## hydroxylated m-ZrO$_{2}$($\bar{1}$11) surface (4.5 bridging OH/nm²), reaction O-H* + HfCl4 → O-HfCl3* + HCl at a full inhibitor layer of (dimethylamino)trimethylsilane (bound by SiMe3(NMe2) + H* → SiC3H9* + C2H7N; 3.0 per nm²), cell footprint 1.33 nm², gas pressure set to 10 Pa
transition-state theory on HSE06-D3(BJ)//r²SCAN+rVV10 results
remark: not checked against measurements; a higher saddle may lie on the way; from a constrained structure, not a true saddle; the true top may be higher; with estimated vibrations
log10(k/s⁻¹) from the adsorbed state at 250 °C: 2.4

## amorphous Al$_{2}$O$_{3}$ surface with an OH density of 7.2 nm⁻², reaction O-H* + Hf(NMe2)4 → O-Hf(NMe2)3* + HNMe2 (Hf(NMe2)4 = tetrakis(dimethylamido)hafnium) at a full inhibitor layer of butylphosphonic acid (bound by BuPO3H2 + OH* → PC4H10O3* + H2O; 5.4 per nm²), less one molecule per cell,, cell footprint 1.11 nm², gas pressure set to 10 Pa
transition-state theory on ωB97M-V//r²SCAN+rVV10 results
remark: not checked against measurements; from a constrained structure, not a true saddle; one patch of a glass that a learned potential made; the reference layer relaxed to a lower form; the slab has a lower form; with estimated vibrations
log10(k/s⁻¹) from the adsorbed state at 250 °C: -41.8

## bare Cu(111), reaction [CH2S]H* + RuO4 → [CH2S]ORuO2(OH)* at a full inhibitor layer of methanethiol (bound by MeSH → CH3S* + ½ H2; 6.1 per nm²), 1.48 nm² cell, gas at 10 Pa
transition-state theory on optB88-vdW//r²SCAN+rVV10 results
remark: not checked against measurements; the adsorbed precursor is ionized, so this holds only at about one per cell; with estimated vibrations
log10(k/s⁻¹) from the adsorbed state at 250 °C: 1.6

## amorphous SiO$_{2}$ surface with an OH density of 4.1 nm⁻², reaction O-[C3H9Si]* + AlCl3 → O-AlCl2* + [C3H9Si]Cl at a full inhibitor layer of (dimethylamino)trimethylsilane (bound by SiMe3(NMe2) + H* → SiC3H9* + C2H7N; 2.8 per nm²), less one molecule per cell,, cell footprint 1.45 nm², gas pressure set to 10 Pa
transition-state theory on HSE06-D3(BJ)//r²SCAN+rVV10 results
remark: not checked against measurements; one patch of a glass that a learned potential made; the slab has a lower form; with estimated vibrations
log10(k/s⁻¹) from the adsorbed state at 250 °C: -3.1

## amorphous WO3 with 4.1 OH per nm² (a model of tungsten's native oxide), reaction O-H* + MoO2Cl2 → O-MoOCl2(OH)*, 1.46 nm² cell, gas at 10 Pa
transition-state theory on rev-vdW-DF2//r²SCAN+rVV10 results
remark: this method missed its lab check on sticking probabilities; one patch of a glass that a learned potential made; with estimated vibrations
log10(k/s⁻¹) from the adsorbed state at 250 °C: 11.1

## a-Si$_{3}$N$_{4}$ with 4.3 NH$_{2}$/nm² and 4.3 NH/nm², reaction N-[C2H6ClSi]* + MoCl5 → N-MoCl4* + [C2H6ClSi]Cl at a full inhibitor layer of dichlorodimethylsilane (bound by SiMe2Cl2 + H* → SiC2H6Cl* + HCl; 2.6 per nm²), cell footprint 1.16 nm², gas pressure set to 10 Pa
transition-state theory on rev-vdW-DF2//r²SCAN+rVV10 results
remark: not checked against measurements; from a constrained structure, not a true saddle; its edge-sharing tetrahedra may be unusually reactive; its electronic state is in doubt; one patch of a glass that a learned potential made; the slab has a lower form; with estimated vibrations
log10(k/s⁻¹) from the adsorbed state at 400 °C: -15.9

## amorphous TiO$_{2}$ slab with a coverage of 4.1 OH nm⁻², holding the O-Ru(PhEt)(Et-chd·H)* complex from addition of Ru(PhEt)(Et-chd) to O-H*, reaction Ru(PhEt)(Et-chd·H)* + H2 → RuH(PhEt)* + Et-chd·H2, cell footprint 1.46 nm², gas pressure set to 10 Pa
transition-state theory on rev-vdW-DF2//r²SCAN+rVV10 results
remark: not checked against measurements; a higher saddle may lie on the way; a lower path may exist; one patch of a glass that a learned potential made; the precursor's own reaction is doubtful; the saddle may be that of another motion; with estimated vibrations
log10(k/s⁻¹) from the adsorbed state at 250 °C: -1.7

## amorphous Ta$_{2}$O$_{5}$ surface with an OH density of 4.7 nm⁻², reaction SiMe3(NMe2) → SiMe3* + NMe2* (SiMe3(NMe2) = (dimethylamino)trimethylsilane), cell footprint 1.27 nm², gas pressure set to 10 Pa
transition-state theory on ωB97M-V//r²SCAN+rVV10 results
remark: r2SCAN+rVV10 missed its lab check on sticking probabilities; one patch of a glass that a learned potential made; the slab has a lower form; with estimated vibrations
log10(k/s⁻¹) from the adsorbed state at 250 °C: 5.1

## amorphous HfO$_{2}$ surface with an OH density of 6.7 nm⁻², reaction HfI4 → HfI3* + I*, cell footprint 1.19 nm², gas pressure set to 10 Pa
transition-state theory on HSE06-D3(BJ)//r²SCAN+rVV10 results
remark: r2SCAN+rVV10 missed its lab check on sticking probabilities; one patch of a glass that a learned potential made
log10(k/s⁻¹) from the adsorbed state at 250 °C: 5.7

## Ru (0001), bare, reaction Hf(NMe2)4 → Hf(NMe2)3* + NMe2* (Hf(NMe2)4 = tetrakis(dimethylamido)hafnium) at a full inhibitor layer of HCOOH (bound by HCOOH → CHO2* + ½ H2; 7.6 per nm²), less one molecule per cell,, cell footprint 1.57 nm², gas pressure set to 10 Pa
transition-state theory on rev-vdW-DF2//r²SCAN+rVV10 results
remark: not checked against measurements; the inhibitors move aside, over an unknown barrier; with estimated vibrations
log10(k/s⁻¹) from the adsorbed state at 250 °C: -2.6

## amorphous InGaZnO$_{4}$ surface with an OH density of 6.9 nm⁻², reaction MoO2Cl2 → MoO2Cl* + Cl* at a full inhibitor layer of aniline (bound by aniline + OH* → C6H6N* + H2O; 4.3 per nm²), less one molecule per cell,, cell footprint 1.16 nm², gas pressure set to 10 Pa
transition-state theory on optB88-vdW//r²SCAN+rVV10 results
remark: not checked against measurements; one patch of a glass that a learned potential made; the slab has a lower form; with estimated vibrations
log10(k/s⁻¹) from the adsorbed state at 400 °C: 4.7

## Cu2O(100) with 5.6 bridging OH per nm² (a model of copper's native oxide), reaction SiMe2(NMe2)2 → SiMe2(NMe2)* + NMe2* (with further changes of bonds; SiMe2(NMe2)2 = bis(dimethylamino)dimethylsilane), 1.43 nm² cell, gas at 10 Pa
transition-state theory on rev-vdW-DF2//r²SCAN+rVV10 results
remark: this method missed its lab check on sticking probabilities; the saddle covers only part of the step; with estimated vibrations
log10(k/s⁻¹) from the adsorbed state at 250 °C: -3.4

## bare W(110), reaction [CHO2]* + Hf(NMe2)4 → NMe2* + [CHO2]Hf(NMe2)3* (Hf(NMe2)4 = tetrakis(dimethylamido)hafnium) at a full inhibitor layer of HCOOH (bound by HCOOH → CHO2* + ½ H2; 7.4 per nm²), less one molecule per cell,, 1.48 nm² cell, gas at 10 Pa
transition-state theory on optB88-vdW//r²SCAN+rVV10 results
remark: not checked against measurements; an unconfirmed saddle; with estimated vibrations
log10(k/s⁻¹) from the adsorbed state at 250 °C: -10.0

## Mo (110), bare, reaction Mo(NMe2)4 → Mo(NMe2)3* + NMe2* (Mo(NMe2)4 = tetrakis(dimethylamido)molybdenum) at a full inhibitor layer of butanethiol (bound by BuSH → C4H9S* + ½ H2; 5.9 per nm²), less one molecule per cell,, cell footprint 1.54 nm², gas pressure set to 10 Pa
transition-state theory on optB88-vdW//r²SCAN+rVV10 results
remark: not checked against measurements; from a constrained structure, not a true saddle; its electronic state is in doubt; with estimated vibrations
log10(k/s⁻¹) from the adsorbed state at 250 °C: -48.9